Calculations on monoclinic WMgO4 (C2/c, #15) with r²SCAN+rVV10 yield a Pugh's ductility index (B/G) of 1.37, a longitudinal sound velocity of 4.49 km/s, a v_t of 2.73 km/s, an average speed of sound of 3.02 km/s, a characteristic Debye temperature Θ of 396 K and a κ_ph,min of 1.1 W m⁻¹ K⁻¹.

Calculations on monoclinic SnRhS (P21/c, #14) with r2SCAN meta-GGA yield a Pugh's ductility index (B/G) of 1.71, a longitudinal sound velocity of 5.46 km/s, a v_t of 3.13 km/s, an average speed of sound of 3.48 km/s, a characteristic Debye temperature Θ of 390 K and a κ_ph,min of 0.92 W m⁻¹ K⁻¹.

With r2SCAN meta-GGA, we obtain for monoclinic HfLaBa2O6 (C2/m, #12) (remark: metallic, and in good metals electrons carry most of the heat) a Pugh's ductility index (B/G) of 2.57, a longitudinal sound velocity of 4.90 km/s, a v_t of 2.48 km/s, an average speed of sound of 2.78 km/s, a characteristic Debye temperature Θ of 324 K and a κ_ph,min of 0.84 W m⁻¹ K⁻¹.

With r2SCAN meta-GGA, we obtain for tetragonal Al8Fe4Ho (I4/mmm, #139) (remark: metallic, and in good metals electrons carry most of the heat) a Pugh's ductility index (B/G) of 1.34, a longitudinal sound velocity of 6.73 km/s, a v_t of 4.11 km/s, an average speed of sound of 4.54 km/s, a characteristic Debye temperature Θ of 554 K and a κ_ph,min of 1.4 W m⁻¹ K⁻¹.

With r2SCAN meta-GGA, we obtain for monoclinic Rh5Gd8C12 (C2/m, #12) (remark: metallic, and in good metals electrons carry most of the heat) a Pugh's ductility index (B/G) of 1.95, a longitudinal sound velocity of 4.76 km/s, a v_t of 2.62 km/s, an average speed of sound of 2.92 km/s, a characteristic Debye temperature Θ of 352 K and a κ_ph,min of 0.91 W m⁻¹ K⁻¹.

Calculations on LaPd5As2 (Immm) with r2SCAN meta-GGA (remark: metallic, and in good metals electrons carry most of the heat) yield a Pugh's ductility index (B/G) of 5.24, a longitudinal sound velocity of 4.20 km/s, a v_t of 1.64 km/s, an average speed of sound of 1.85 km/s, a characteristic Debye temperature Θ of 211 K and a κ_ph,min of 0.61 W m⁻¹ K⁻¹.

Calculations on monoclinic Pd2GeO6 (C2/m, #12) with r²SCAN+rVV10 yield a Pugh's ductility index (B/G) of 1.61, a longitudinal sound velocity of 5.01 km/s, a v_t of 2.92 km/s, an average speed of sound of 3.24 km/s, a characteristic Debye temperature Θ of 431 K and a κ_ph,min of 1.2 W m⁻¹ K⁻¹.

Calculations on orthorhombic Sn2CoSr (Cmcm, #63) with r2SCAN meta-GGA (remark: metallic, and in good metals electrons carry most of the heat) yield a Pugh's ductility index (B/G) of 1.55, a longitudinal sound velocity of 3.81 km/s, a v_t of 2.24 km/s, an average speed of sound of 2.49 km/s, a characteristic Debye temperature Θ of 258 K and a κ_ph,min of 0.56 W m⁻¹ K⁻¹.